Calculated properties

TASK on r2SCAN geometries predicts that a 3C-SiC crystal (F-43m) with 3.0×10²¹ lead atoms per cubic centimeter incorporated on 6.25% of its silicon sites (neutral dopants in a periodic supercell, undoped r2SCAN lattice parameters, without SOC) (remark: the same calculation in HSE06 missed its lab check) has a theoretical E_g(doped) − E_g(undoped), taken between host-like band edges of 0.083 eV.
rev-vdW-DF2 predicts that a parallel bilayer of WGe2N4 in AbBcBbA BcCaCcB stacking (sites lettered from the bottom, anions in capitals) (remark: not checked against measurements) has a VBM relative to the vacuum level above of -5.390 eV and a conduction band edge E_c relative to the vacuum level on the upper side of -4.242 eV.
r2SCAN on r2SCAN+rVV10 geometries predicts that 2H-WSe₂:Cl (P63/mmc, [Cl] = 5.0×10²⁰ cm⁻³, 1.56% of Se sites) (bulk layered material, ordered neutral dopants, lattice constants fixed at pristine r2SCAN+rVV10 values, SOC neglected) (remark: not checked against measurements) has a doping-induced shift of the lowest level of the split conduction band edge of -0.071 eV, a lowest-sublevel spectral weight of the split conduction band minimum (CBM) of 67 %, a doping-induced energy shift of the second level from the bottom of the split CB edge manifold of -0.018 eV and an unfolded spectral weight of the second-lowest component of the split conduction band minimum of 27 %.
optB86b-vdW on r2SCAN geometries gives Au migration by the vacancy mechanism in OsAl in Pm-3m (on Os's site, paired with a vacancy of Os) (remark: the same calculation in r2SCAN missed its lab check; an upper bound) an activation energy for diffusion with a frozen-in vacancy concentration of 2.78 eV.